Simulation summary

compound	system	functional	shortest Pd-O distance [Å]
gaseous Pd(OAc)⁻	singlet, rearranged, anion of: (acetato)palladium	ωB97X-D3(BJ)	2.157